PBEsol gives CuZn2BS4 in I-4 an elastic constant C33 of 136.2 GPa, an elastic constant C44 of 61.28 GPa, a highest Γ-point phonon frequency of the simulation cell of 632.4 cm-1, a ν (Hill average) of 0.298, a longitudinal sound speed in the polycrystalline material of 6.146 km s⁻¹ and a polycrystalline shear wave velocity of 3.296 km s⁻¹.
PBEsol gives Ti3Ru2In3 in P-62m, No. 189 an elastic constant C33 of 236.0 GPa, an elastic constant C44 of 54.56 GPa, a ν (Hill average) of 0.307, a longitudinal sound speed in the polycrystalline material of 5.201 km s⁻¹, a polycrystalline shear wave velocity of 2.745 km s⁻¹ and a Debye temperature Θ_D from the average sound velocity of 353.9 K.
PBEsol predicts that SnTl2Se2O8 in R-3m, No. 166 has an elastic constant C33 of 48.20 GPa, an elastic constant C44 of 10.55 GPa, a ν (Hill average) of 0.364, a longitudinal sound speed in the polycrystalline material of 2.757 km s⁻¹, a polycrystalline shear wave velocity of 1.275 km s⁻¹ and a Debye temperature Θ_D from the average sound velocity of 169.5 K.
PBEsol predicts that SrThI6 in R-3, No. 148 has an elastic constant C33 of 18.43 GPa, an elastic constant C44 of 7.87 GPa, a ν (Hill average) of 0.286, a longitudinal sound speed in the polycrystalline material of 1.944 km s⁻¹, a polycrystalline shear wave velocity of 1.064 km s⁻¹ and a Debye temperature Θ_D from the average sound velocity of 99.36 K.
PBEsol predicts that ZrNi2Cu3 in P6/mmm, No. 191 has an elastic constant C33 of 305.4 GPa, an elastic constant C44 of 63.02 GPa, a ν (Hill average) of 0.310, a longitudinal sound speed in the polycrystalline material of 5.709 km s⁻¹, a polycrystalline shear wave velocity of 2.998 km s⁻¹ and a Debye temperature Θ_D from the average sound velocity of 425.6 K.
r²SCAN gives ScVB4 in P6/mmm an elastic constant C33 of 439.8 GPa, an elastic constant C44 of 238.5 GPa, a ν (Hill average) of 0.118, a longitudinal sound speed in the polycrystalline material of 11.38 km s⁻¹, a polycrystalline shear wave velocity of 7.489 km s⁻¹ and a Debye temperature Θ_D from the average sound velocity of 1183 K.
PBEsol predicts that BaSrCu2P2 in P-3m1 has an elastic constant C33 of 102.4 GPa, an elastic constant C44 of 42.16 GPa, a ν (Hill average) of 0.241, a longitudinal sound speed in the polycrystalline material of 4.898 km s⁻¹, a polycrystalline shear wave velocity of 2.861 km s⁻¹ and a Debye temperature Θ_D from the average sound velocity of 341.2 K.
HSE06 gives In2Al4N5P in P3m1, No. 156 an elastic constant C33 of 295.6 GPa, an elastic constant C44 of 54.49 GPa, a ν (Hill average) of 0.310, an empirical Vickers hardness estimate of 10.11 GPa, a longitudinal sound speed in the polycrystalline material of 7.324 km s⁻¹ and a polycrystalline shear wave velocity of 3.846 km s⁻¹.
HSE06 gives Li3AsO4 in I-42m, No. 121 an elastic constant C33 of 101.9 GPa, an elastic constant C44 of 62.07 GPa, a ν (Hill average) of 0.256, a longitudinal sound speed in the polycrystalline material of 6.317 km s⁻¹, a polycrystalline shear wave velocity of 3.618 km s⁻¹ and a Debye temperature Θ_D from the average sound velocity of 548.1 K.
PBEsol predicts that AuBiOTe in P4/nmm, No. 129 has an elastic constant C33 of 99.89 GPa, an elastic constant C44 of 35.00 GPa, a ν (Hill average) of 0.308, a longitudinal sound speed in the polycrystalline material of 3.401 km s⁻¹, a polycrystalline shear wave velocity of 1.792 km s⁻¹ and a Debye temperature Θ_D from the average sound velocity of 218.1 K.
PBEsol gives Ti4AlAsN2 in P-6m2, No. 187 an elastic constant C33 of 316.5 GPa, an elastic constant C44 of 145.1 GPa, a ν (Hill average) of 0.233, a longitudinal sound speed in the polycrystalline material of 7.829 km s⁻¹, a polycrystalline shear wave velocity of 4.619 km s⁻¹ and a Debye temperature Θ_D from the average sound velocity of 652.4 K.
HSE06 predicts that Rh3Zn2Sb in P-3m1 has an elastic constant C33 of 302.2 GPa, an elastic constant C44 of 55.91 GPa, a ν (Hill average) of 0.345, a longitudinal sound speed in the polycrystalline material of 5.080 km s⁻¹, a polycrystalline shear wave velocity of 2.469 km s⁻¹ and a Debye temperature Θ_D from the average sound velocity of 339.1 K.
PBEsol predicts that ordered Rb0.5K0.5CuSe in P-3m1, No. 164 has an elastic constant C33 of 48.81 GPa, an elastic constant C44 of 17.24 GPa, a ν (Hill average) of 0.245, a longitudinal sound speed in the polycrystalline material of 3.949 km s⁻¹, a polycrystalline shear wave velocity of 2.295 km s⁻¹ and a Debye temperature Θ_D from the average sound velocity of 261.0 K.
PBEsol gives MgYAu2Hg2 in P-3m1, No. 164 an elastic constant C33 of 106.2 GPa, an elastic constant C44 of 13.45 GPa, a ν (Hill average) of 0.407, a longitudinal sound speed in the polycrystalline material of 3.036 km s⁻¹, a polycrystalline shear wave velocity of 1.204 km s⁻¹ and a Debye temperature Θ_D from the average sound velocity of 147.9 K.
rVV10 predicts that GeSc4STe6 in P-3m1 has an elastic constant C33 of 51.41 GPa, an elastic constant C44 of 14.82 GPa, a ν (Hill average) of 0.260, a longitudinal sound speed in the polycrystalline material of 3.448 km s⁻¹, a polycrystalline shear wave velocity of 1.963 km s⁻¹ and a Debye temperature Θ_D from the average sound velocity of 212.4 K.
HSE06 gives SrCuPF in P4/nmm, No. 129 an elastic constant C33 of 88.54 GPa, an elastic constant C44 of 45.75 GPa, a ν (Hill average) of 0.276, a longitudinal sound speed in the polycrystalline material of 4.968 km s⁻¹, a polycrystalline shear wave velocity of 2.764 km s⁻¹ and a Debye temperature Θ_D from the average sound velocity of 354.3 K.
PBEsol predicts that TiMo2Si2C5 in P3m1 has an elastic constant C33 of 411.3 GPa, an elastic constant C44 of 37.42 GPa, a ν (Hill average) of 0.356, a longitudinal sound speed in the polycrystalline material of 7.798 km s⁻¹, a polycrystalline shear wave velocity of 3.686 km s⁻¹ and a Debye temperature Θ_D from the average sound velocity of 544.5 K.
PBEsol gives Sc3S2 in R-3m, No. 166 an elastic constant C33 of 154.8 GPa, an elastic constant C44 of 51.72 GPa, an orientationally averaged unscreened plasma frequency of 2.287 eV, an unscreened plasma energy in the basal plane of 2.118 eV, a c-axis Drude plasma frequency of 2.592 eV and a directionally averaged resistivity–mean free path product of 21.03 10⁻¹⁶ Ω m².
PBEsol gives HgGeF6 in R-3, No. 148 an elastic constant C33 of 49.78 GPa, an elastic constant C44 of 20.01 GPa, a ν (Hill average) of 0.268, a longitudinal sound speed in the polycrystalline material of 2.547 km s⁻¹, a polycrystalline shear wave velocity of 1.435 km s⁻¹ and a Debye temperature Θ_D from the average sound velocity of 198.1 K.
PBEsol predicts that Au2ZnGeTe4 in I-42m has an elastic constant C33 of 66.62 GPa, an elastic constant C44 of 24.55 GPa, a ν (Hill average) of 0.365, a longitudinal sound speed in the polycrystalline material of 3.208 km s⁻¹, a polycrystalline shear wave velocity of 1.478 km s⁻¹ and a Debye temperature Θ_D from the average sound velocity of 160.4 K.
PBEsol gives LuIn6GaN8 in P3m1, No. 156 an elastic constant C33 of 228.7 GPa, an elastic constant C44 of 45.06 GPa, a ν (Hill average) of 0.330, a longitudinal sound speed in the polycrystalline material of 5.388 km s⁻¹, a polycrystalline shear wave velocity of 2.716 km s⁻¹ and a Debye temperature Θ_D from the average sound velocity of 366.9 K.
HSE06 predicts that Ti6Zn2C in P4/mmm has an elastic constant C33 of 222.6 GPa, an elastic constant C44 of 103.7 GPa, a ν (Hill average) of 0.214, a longitudinal sound speed in the polycrystalline material of 7.164 km s⁻¹, a polycrystalline shear wave velocity of 4.322 km s⁻¹ and a Debye temperature Θ_D from the average sound velocity of 575.9 K.
vdW-DF2 predicts that SrSn2 in P-3m1 has an elastic constant C33 of 39.71 GPa, an elastic constant C44 of 20.00 GPa, a ν (Hill average) of 0.274, a longitudinal sound speed in the polycrystalline material of 3.273 km s⁻¹, a polycrystalline shear wave velocity of 1.825 km s⁻¹ and a Debye temperature Θ_D from the average sound velocity of 181.5 K.
LDA predicts that Li2TlAsS4 in I-42m, No. 121 has an elastic constant C33 of 42.59 GPa, an elastic constant C44 of 9.60 GPa, a ν (Hill average) of 0.328, a longitudinal sound speed in the polycrystalline material of 3.641 km s⁻¹, a polycrystalline shear wave velocity of 1.842 km s⁻¹ and a Debye temperature Θ_D from the average sound velocity of 223.7 K.